Calculated properties

Calculations on vanadium incorporated on the carbon sublattice in β-SiC (defect charge +3, off-center V resembling an interstitial next to a vacancy, scattering by free carriers excluded, 1e20 defects per cm³) with PBEsol (partly with r2SCAN force constants) + T-matrix and Boltzmann transport (remark: the same calculation in r2SCAN missed its lab check on dopants that give free carriers) yield a mean inverse phonon lifetime at 2 THz from the defect mass difference alone of 0.16 ns⁻¹, a mean inverse phonon lifetime at 3 THz from the defect mass difference alone of 0.99 ns⁻¹, a mean inverse phonon lifetime at 4 THz from the defect mass difference alone of 4.2 ns⁻¹, a mean inverse phonon lifetime at 6 THz from the defect mass difference alone of 55 ns⁻¹, a mean inverse phonon lifetime at 8 THz from the defect mass difference alone of 89 ns⁻¹ and a mean inverse phonon lifetime at 12 THz from the defect mass difference alone of 42 ns⁻¹.